First-principles data

- m-HfO2, N(O)-Ca(Hf), charge state 0, 3-fold coordinated O site, C1 symmetry: PBEsol at r2SCAN's lattice bond length N-O (at the defect) 1.370 Å